compound & system & method & remark & result \\
\hline
reaction Ru(cymene)(tmm)* + O* → Ru(cymene)* + CH2C(CH2)CH2O* on Ru(0001) & cymene: p-cymene, tmm: trimethylenemethane & harmonic transition-state theory on optB88-vdW//rev-vdW-DF2 & the same calculation in rev-vdW-DF2 missed its lab check on barriers; the path may rise further; only an estimate, as no saddle converged & log₁₀(k$_1$/s⁻¹), forward step, per site with θ = 1 for each adsorbed reactant, T = 200 °C 2.3; log₁₀(k$_1$/s⁻¹), forward step, per site with θ = 1 for each adsorbed reactant, T = 300 °C 4.3; log₁₀(k$_1$/s⁻¹), forward step, per site with θ = 1 for each adsorbed reactant, T = 400 °C 5.7; log10 of the reverse rate constant in s⁻¹ at 300 °C, per site at unit coverages -11.0 \\
reaction MoH2Cp2* → MoH2(cyclo[CCHCHCHCH])(Cp)* + H* on Mo(110) precovered with 11.4 O per nm² & A = 1.75 nm² & harmonic transition-state theory on RPBE//rev-vdW-DF2 & the layer has a lower arrangement that the search missed; the barrier may be far too high, as the path may not begin at the reactant's lowest pose; the layer rearranges into a higher form than its reference, and a lower one may exist; may be too fast, as any rise to the separated fragments isn't counted; the reactant is unbound in this method, so this means little & log10 of the forward rate constant in s⁻¹ at 200 °C 4.4; log10 of the forward rate constant in s⁻¹ at 300 °C 6.1; log10 of the forward rate constant in s⁻¹ at 400 °C 7.4 \\
reaction Cu(hfac)* + H* → Cu* + Hhfac* on Cu(111) & Hhfac: hexafluoroacetylacetone (enol), hfac: hexafluoroacetylacetonate & harmonic transition-state theory on rev-vdW-DF2 & this method missed its lab check on barriers; the saddle has no imaginary mode on a rigid slab; the saddle is only one stage's, and another may be higher; DFT didn't follow the whole path & log₁₀(k$_1$/s⁻¹), forward step, per site with θ = 1 for each adsorbed reactant, T = 200 °C -1.0; log₁₀(k$_1$/s⁻¹), forward step, per site with θ = 1 for each adsorbed reactant, T = 300 °C 1.3; log₁₀(k$_1$/s⁻¹), forward step, per site with θ = 1 for each adsorbed reactant, T = 400 °C 2.9; log10 of the reverse rate constant in s⁻¹ at 300 °C, per site at unit coverages 8.0 \\
the reaction CH4* → CH3* + H* on Si-terminated NiSi2(111) & - & harmonic transition-state theory on RPBE//rev-vdW-DF2 & - & log10 of the forward rate constant in s⁻¹ at 200 °C -8.0; log10 of the forward rate constant in s⁻¹ at 300 °C -4.8; log10 of the forward rate constant in s⁻¹ at 400 °C -2.6; log10 of the reverse rate constant in s⁻¹ at 300 °C, per site at unit coverages -4.0; log10 of the fraction of gas-phase collisions with the surface that lead to reaction at 300 °C -17.7 \\